DD-PBE0 on HSE06 geometries run on alpha-quartz SiO2 in P3221, Al on Si's site next to As on Si's site, charge -1, spin 1/2, about C1 symmetry, nucleus: O with 1 As at 1.69 Å and 1 Al at 1.75 Å, 1.69 Å from the atom with the most spin (remark: this charge is never the stable one) finished: isotropic hyperfine parameter a for ¹⁷O = -15.9 MHz, axial component of the ¹⁷O hyperfine tensor, (A∥ − A_iso)/2 = -11.4 MHz, e²qQ/h for ¹⁷O = -8.11 MHz, Voronoi atomic spin population ρ = 0.056 electrons
r²SCAN on PBEsol geometries run on Rh in Fm-3m, #225, randomly placed interstitial N atoms, 12.0 per 100 lattice sites finished: approximate relative contribution of rhodium to the PDOS at EF = 99 %, approximate relative contribution of nitrogen to the PDOS at EF = 1 %
LAK on r²SCAN geometries run on amorphous mixed oxide of indium, gallium and zinc in the atomic proportions 1:3:6, O atom (of those within 4 Å) whose 1s level changes most at interstitial H (charge -1) (remark: such values missed their lab check; a learned potential made the glass; some sites include a lasting rearrangement of the glass; most sites probably have a lower form) finished: average absolute ¹⁷O quadrupole coupling constant C_Q for the 3 sites where O is bonded to 1 Ga and 3 Zn = 2.55 MHz
DFT-r2SCAN run on Al substituting for Cu at the metastable form of the Σ5 (310)[001] symmetric tilt grain boundary in θ-CuAl2, substituting on the most open Cu site, one antisite atom per 0.91 nm² (remark: not checked against measurements) finished: impurity segregation energy with respect to a substitutional lattice site in bulk CuAl2 (negative if bound) = -0.26 eV
DFT-PBEsol run on rutile-type TiO2 with 1 substitutional Dy on the Ti sublattice and 1 interstitial H per 8-formula-unit cell, lowest arrangement found, stress-free, space group P1, the ideal rutile cell's axes a ≤ b (remark: the same calculation in r2SCAN+rVV10 missed its lab check; the cell is polar, so this may be a frozen ferroelectric's response; undoped rutile TiO2 comes out much too soft) finished: soft phonon frequency for polarization along a = 178 cm-1, soft phonon frequency for polarization along b = 178 cm-1, c-axis soft-mode frequency = 103 cm-1, soft-mode fraction of the ionic dielectric tensor component ε_ion,aa = 0.55, soft-mode fraction of the ionic dielectric tensor component ε_ion,bb = 0.48, fractional soft-mode contribution to ε_ion along c = 0.22
HSE06 ΔSCF on r²SCAN+rVV10 geometries run on clean MgO(100) surface, O atom (in C5H7O2; bonded to C, and to Mg of the surface; accepting an H bond from O; one of 2 alike) of reacted acetylacetone (enol) (split into C5H7O2 (on Mg) and H (on O)), coverage 0.71 per nm² (remark: not checked against measurements; other products may be lower) finished: core-level shift (CLS) of O 1s with respect to O bound to C in the free acetylacetone molecule = -1.83 eV
HSE06 (relaxed in HSE06) run on amorphous gallium zinc oxide (Ga:Zn = 1:2 in atomic ratio) with interstitial oxygen, at a site where it rests at charge 0 as a peroxide ion, with O bonded to Ga at 1.89 Å, Zn at 1.98 Å, and O bonded to Zn at 1.96 Å, Zn at 1.98 Å (remark: a learned potential made the glass; not checked against measurements, and a related check on crystals missed; one site in one model) finished: (-/0) defect level below the bottom of the conduction band = 1.19 eV, (2-/-) defect level below the bottom of the conduction band = 1.49 eV, (2-/0) defect level above the top of the valence band = 1.61 eV, (-/0) defect level above the top of the valence band = 1.75 eV, (2-/-) defect level above the top of the valence band = 1.46 eV
a collision-limit estimate on r²SCAN-D4//PBE0-D3(BJ) run on gas-phase reaction Mn2(CO)10 → 2 Mn(CO)5 (remark: not checked against measurements; the dimer is a loose pair) finished: upper bound on log10(k∞/s⁻¹) at 200 °C = 3.5, upper bound on log10(k∞/s⁻¹) at 300 °C = 6.6, upper bound on log10(k∞/s⁻¹) at 400 °C = 8.7
r²SCAN+rVV10 with HSE06 band edges run on 2H-MoS2, Ni_i defect (remark: a lower state may be missing) finished: E_ZPL (electron capture, initial charge +1) = 1.29 eV, E_rel (e⁻ capture at q = +1) = 0.03 eV, 300 K emission peak width (FWHM) for capture of a CBM electron by the +1 charge state = 0.09 eV
DFT-r2SCAN run on amorphous indium-gallium oxide (1:1 In:Ga), O atom (neighbours In at 2.05 Å (which has 6 O), In at 2.05 Å (4 O), In at 2.14 Å (7 O), Ga at 2.25 Å (5 O); 3.05 Å from the defect) at an O vacancy (charge +1; the missing O was bonded to 3 In; nearest metals In at 2.0 Å, In at 2.0 Å, In at 2.4 Å, Ga at 3.2 Å and In at 3.5 Å) (remark: a learned potential made the glass; this form is never the stable one in HSE06) finished: s-channel spin population in the atom's projector augmented-wave sphere = 0.006 electrons, p spin population ρp inside the atom's PAW sphere = 0.050 electrons
TASK run on an O vacancy near the interface of amorphous Al2O3 on bixbyite In2O3(001), 0.1 Å into the amorphous Al2O3 from interface 1 (remark: one site in one model; a metastable level in HSE06; includes a wider rearrangement of the stack; the same calculation in HSE06 missed its lab check) finished: ε(+1/0) relative to the valence band maximum of bixbyite In2O3 = 2.15 eV
DFT-r2SCAN run on chlorine substituting for oxygen in amorphous indium gallium zinc oxide (In:Ga:Zn = 1:2:1), at an O site originally bonded to Ga at 1.84 Å, Ga at 1.93 Å, In at 2.10 Å, Zn at 2.30 Å, Fermi level at the conduction band minimum, against ½Cl2 and ½O2 (remark: a learned potential made the glass; not checked against measurements; one site in one model; in a larger cell the conduction band may take its electrons; the ion has left its site, so it's more like an interstitial near a neutral vacancy; includes a lasting rearrangement of the glass) finished: ΔEf (charge -1) = 3.33 eV